crystal; space group; case; theory; remark; result
Sn2OF2; C2/m; -; r2SCAN+rVV10 with independent particles and HSE06's gap, where absorption reaches 1 per μm; by direct transitions alone, 0.15 eV above the indirect gap; threshold energy hν for an absorption coefficient of 1 per micron 3.28 eV
NbNBr2; P21/m; -; an independent-particle absorption spectrum (r2SCAN+D4, shifted to HSE06's gap); -; "threshold energy hν for an absorption coefficient of 1 per micron 2.61 eV; ion-clamped dielectric constant within the independent-particle approximation (IPA) 5.17; spread of the absorption onset energy E_onset between polarisations 0.55 eV; calculated energy of the absorption threshold above the fundamental gap 0.34 eV"
Na4ZnPBr3; P63/mmc; gap: HSE06, wavelength: 589, thickness: 500; r2SCAN with independent particles and HSE06's gap, where absorption reaches 1 per μm; -; threshold energy hν for an absorption coefficient of 1 per micron 2.31 eV
In2Nb3Br9; C2/m; -; r2SCAN+rVV10 with independent particles and HSE06's gap, where absorption reaches 1 per μm; by direct transitions alone, 0.07 eV above the indirect gap; threshold energy hν for an absorption coefficient of 1 per micron 1.38 eV
SiBr2Cl4; C2; -; r2SCAN+rVV10 with independent particles and HSE06's gap, where absorption reaches 1 per μm; -; threshold energy hν for an absorption coefficient of 1 per micron 2.02 eV
KSbO2; C2/c; gap: HSE06, wavelength: 589, thickness: 500; r2SCAN with independent particles and HSE06's gap, where absorption reaches 1 per μm; -; threshold energy hν for an absorption coefficient of 1 per micron 3.39 eV
Al2GaAsSe3; Pmm2, no. 25; -; r2SCAN+rVV10 with independent particles and HSE06's gap, where absorption reaches 1 per μm; 0.43 eV above the gap; threshold energy hν for an absorption coefficient of 1 per micron 2.60 eV
RbAsF7B; P2_13, no. 198; gap: HSE06, wavelength: 193, thickness: 500; r2SCAN with independent particles and HSE06's gap, where absorption reaches 1 per μm; by direct transitions alone, 0.02 eV above the indirect gap; threshold energy hν for an absorption coefficient of 1 per micron 8.12 eV